Computed values

[r²SCAN+U] Rb2TlFeF6 (P21/c, no. 14): density-of-states mass of conduction electrons = 42 m_e, NC (300 K) = 6.9e+21 cm⁻³, splitting between the lowest CB and the next like-spin CB = 0.00 eV, hole mass = 1.5 m_e, mdh* = 2.8 m_e, hole effective density of states (Nv) at room temperature = 1.2e+20 cm⁻³
[r2SCAN] Cu2WO5 (C2/m, no. 12): density-of-states mass of conduction electrons = 7.4 m_e, NC (300 K) = 5.1e+20 cm⁻³, splitting between the lowest CB and the next like-spin CB = 0.00 eV, hole mass = 5.5 m_e, mdh* = 5.6 m_e, hole effective density of states (Nv) at room temperature = 3.3e+20 cm⁻³
[r²SCAN+rVV10] C4H6O3 (P21/c, no. 14): density-of-states mass of conduction electrons = 2.8 m_e, NC (300 K) = 1.2e+20 cm⁻³, energy separation to the next conduction band = 0.07 eV, hole mass = 5.3 m_e, mdh* = 11 m_e, hole effective density of states (Nv) at room temperature = 8.8e+20 cm⁻³
[r2SCAN] Li3LaNp2S6 (C2/m, no. 12): density-of-states mass of conduction electrons = 1.1 m_e, NC (300 K) = 2.8e+19 cm⁻³, splitting between the lowest CB and the next like-spin CB = 0.00 eV, hole mass = 13 m_e, mdh* = 11 m_e, hole effective density of states (Nv) at room temperature = 9.7e+20 cm⁻³
[r2SCAN] KGaF4 (Cmcm, no. 63): density-of-states mass of conduction electrons = 0.59 m_e, NC (300 K) = 1.1e+19 cm⁻³, energy separation to the next conduction band = 2.46 eV, hole mass = 7.2 m_e, mdh* = 16 m_e, hole effective density of states (Nv) at room temperature = 1.5e+21 cm⁻³
[r²SCAN+rVV10] Cs2MgI3Br (Immm, no. 71): density-of-states mass of conduction electrons = 0.49 m_e, NC (300 K) = 8.5e+18 cm⁻³, energy separation to the next conduction band = 1.29 eV, hole mass = 4.8 m_e, mdh* = 8.0 m_e, hole effective density of states (Nv) at room temperature = 5.6e+20 cm⁻³
[r²SCAN+rVV10] C12H12CdO6 (C2/c): density-of-states mass of conduction electrons = 4.9 m_e, NC (300 K) = 2.7e+20 cm⁻³, energy separation to the next conduction band = 0.00 eV, hole mass = 6.2 m_e, mdh* = 9.0 m_e, hole effective density of states (Nv) at room temperature = 6.8e+20 cm⁻³
[r²SCAN+U] K2LaCeO4 (P2/m, no. 10): density-of-states mass of conduction electrons = 1.4 m_e, NC (300 K) = 4.3e+19 cm⁻³, splitting between the lowest CB and the next like-spin CB = 0.02 eV, mdh* = 29 m_e, hole effective density of states (Nv) at room temperature = 3.8e+21 cm⁻³, valence-band separation Ev1 − Ev2 within the VBM spin channel = 2.88 eV